First-principles data

## Tm-doped tetragonal (P42/nmc) ZrO2 with Tm on 12.5% of cation sites and compensating vacancies on 3.12% of O sites, stress-free, one quasi-random Zr28Tm4O62 cell
r2SCAN+rVV10 results
ECN(Tm): 7.8
average bond distance of Tm to its bonded neighbors: 2.310 Å
ECN(Zr): 6.8
average bond distance of Zr to its bonded neighbors: 2.157 Å
ECN(O): 3.5
average bond distance of O to its bonded neighbors: 2.173 Å